DFT results

Au6CrPd2 (space group C2/m, no. 12) / MS-PBEl / electronic density of states near the Fermi level (within about 0.2 eV) 0.445 states/eV per atom / spin polarization near the Fermi level 27.34 % / max. atomic spin moment m_s 3.593 μB
S2Se4Ti2Zr (space group P3m1, no. 156) / rev-vdW-DF2 / electronic density of states near the Fermi level (within about 0.2 eV) 0.412 states/eV per atom
Au3Ca2In2Pd (space group P3m1, no. 156), under 1 GPa / rMGGAC (remark: doubtful: the run may have ended in a false, metastable or unconverged electronic or spin state) / electronic density of states near the Fermi level (within about 0.2 eV) 0.458 states/eV per atom
CIrMgMnRu (space group Pmmm, no. 47) / PBEsol+SOC (remark: not the ground state) / electronic density of states near the Fermi level (within about 0.2 eV) 0.669 states/eV per atom / max. atomic spin moment m_s 2.770 μB / maximum on-site orbital magnetic moment (absolute value) 0.092 μB
AgAs2Bi3Te2 (space group P-4m2, no. 115) / optPBE-vdW / electronic density of states near the Fermi level (within about 0.2 eV) 0.344 states/eV per atom
Ge4Pt3Si (space group Pm, no. 6) / r²SCAN / electronic density of states near the Fermi level (within about 0.2 eV) 0.288 states/eV per atom / isotropic shear modulus μ (Hill approximation) 40.86 GPa / modulus of elasticity (Hill average) 110.5 GPa / Hill-averaged Poisson ratio 0.353 / polycrystalline longitudinal elastic wave velocity v_l 4.126 km/s / polycrystalline shear wave velocity 1.968 km/s
AgAuBaGe2 (space group I-4m2, no. 119) / GGA-PBEsol / electronic density of states near the Fermi level (within about 0.2 eV) 0.354 states/eV per atom
Ba2GeZn7 (space group P-4m2, no. 115), at the lattice parameters of Ba2Zn7Cd / vdW-DF-C09 / electronic density of states near the Fermi level (within about 0.2 eV) 0.651 states/eV per atom
GeNi2Si4V3 (space group Amm2, no. 38) / GGA-PBEsol / electronic density of states near the Fermi level (within about 0.2 eV) 0.666 states/eV per atom
HfTiNi2Ge4 (space group P4mm) / r²SCAN / electronic density of states near the Fermi level (within about 0.2 eV) 0.658 states/eV per atom / isotropic shear modulus μ (Hill approximation) 73.68 GPa / modulus of elasticity (Hill average) 186.6 GPa / C11 219.7 GPa / C12 84.35 GPa / C13 99.30 GPa
AlCoPtZr (space group F-43m, no. 216) / GGA-PBEsol / electronic density of states near the Fermi level (within about 0.2 eV) 0.812 states/eV per atom / average Fermi velocity 2.827 10⁵ m/s / spin polarization near the Fermi level -19.76 % / max. atomic spin moment m_s 1.104 μB
UPtIn (space group P-62m), +4.5% biaxial strain in the (10-10) plane / LDA / electronic density of states near the Fermi level (within about 0.2 eV) 2.313 states/eV per atom / spin polarization near the Fermi level 72.34 % / max. atomic spin moment m_s 1.885 μB / strain-induced change in total energy 39.76 meV atom⁻¹ / ⟨σ_∥⟩ (tension positive) 5.955 GPa